DFT results

LiZr₃O [Pm-3m] by r2SCAN meta-GGA → shear modulus 46.3 GPa, Young's modulus 123 GPa
cubic Li₂Se(110)/cubic Ge(110) interface, coincidence cell 2 by r2SCAN+rVV10 → work of separation 1.08 J/m², shortest distance across 2.54 Å, interface dipole -1.48 eV
Pm-3m BaSnO3(100) on Fm-3m CaS(100) by r2SCAN+rVV10 → work of separation 1.88 J/m², shortest distance across 2.50 Å, interface dipole -0.350 eV
cubic GeTe(100)/cubic AlAs(110) interface by r2SCAN+rVV10 → work of separation 0.694 J/m², shortest distance across 2.53 Å, interface dipole -0.925 eV